{"compound": "NbN on nitride planes Al·Ga·Al·Al·Al·Al on GaN at +0% strain, In in channel plane 4", "method": "PBE", "remark": "planes in order from the GaN", "average barrier height [eV]": 1.31, "smallest buckling amplitude among the nitride planes [Å]": 0.58, "2D electron gas depth [Å]": 7.84}